Computed values

With r2SCAN+rVV10 with HSE06 band edges, we obtain for PtSTe on Mo0.5W0.5S2 (remark: this method failed a lab check: barrier for holes) a hole barrier from Mo₀.₅W₀.₅S₂ into PtSTe of -1.010 eV.
Calculations on the HfSe₃/GaSe vdW heterojunction with r2SCAN+rVV10 with HSE06 band edges (remark: this method failed a lab check: barrier for holes) yield a hole barrier from GaSe into HfSe₃ of -0.636 eV.
Calculations on the BiBrTe/SnS₂ vdW heterojunction with r2SCAN+rVV10 with HSE06 band edges (remark: this method failed a lab check: barrier for holes) yield a hole barrier from SnS₂ into BiBrTe of -1.413 eV.
With r2SCAN+rVV10 with HSE06 band edges, we obtain for the MgPSe₃/SiH vdW heterojunction (remark: this method failed a lab check: barrier for holes) a hole barrier from SiH into MgPSe₃ of 1.036 eV.
With r2SCAN+rVV10 with HSE06 band edges, we obtain for MoSeTe on Bi2Se3 (remark: unreliable, as it has next to no gap; this method failed a lab check: barrier for holes) a hole barrier from Bi₂Se₃ into MoSeTe of -1.185 eV.
Calculations on the GeS/MoS₂ vdW heterojunction with r2SCAN+rVV10 with HSE06 band edges (remark: this method failed a lab check: barrier for holes) yield a hole barrier from MoS₂ into GeS of -0.671 eV.
Calculations on the ZrSe₃/HfS₂ vdW heterojunction with r2SCAN+rVV10 with HSE06 band edges (remark: this method failed a lab check: barrier for holes) yield a hole barrier from HfS₂ into ZrSe₃ of -1.049 eV.
With r2SCAN+rVV10 with HSE06 band edges, we obtain for HfS2 on CdPSe3 (remark: this method failed a lab check: barrier for holes) a hole barrier from CdPSe₃ into HfS₂ of 0.622 eV.
With r2SCAN+rVV10 with HSE06 band edges, we obtain for the PtSeTe/PtSeS vdW heterojunction (remark: this method failed a lab check: barrier for holes) a hole barrier from PtSeS into PtSeTe of -1.535 eV.
With r2SCAN+rVV10 with HSE06 band edges, we obtain for the HfS₃/GeH vdW heterojunction (remark: unreliable, as it has next to no gap; this method failed a lab check: barrier for holes) a hole barrier from GeH into HfS₃ of 1.453 eV.
With r2SCAN+rVV10 with HSE06 band edges, we obtain for the MoSeS/MoS₂ vdW heterojunction (remark: this method failed a lab check: barrier for holes) a hole barrier from MoS₂ into MoSeS of 0.062 eV.
Calculations on MgAl2Se4 on GeS with r2SCAN+rVV10 with HSE06 band edges (remark: this method failed a lab check: barrier for holes) yield a hole barrier from GeS into MgAl₂Se₄ of -0.088 eV.